Calculations on TiCo₄Al₃ (space group I4/mmm, tetragonal) (under 6 GPa pressure) with PET-OMat-S (machine-learned potential) yield an atomic volume of 12 A^3/atom.
Calculations on TiMoTaC₃ (space group P3m1, trigonal) (ε = -3% along [0001], all other strain components zero) with M11-L yield a theoretical E_gap of 0.0 eV.
With PET-OMAD-S (machine-learned potential), we obtain for Ga₄NPAs₂ (space group P3m1, trigonal) an enthalpy of formation of -0.2 eV atom⁻¹.
With SCAN0, we obtain for NaTbO₂ (space group R3̄m, rhombohedral) a theoretical E_gap of 5.3 eV.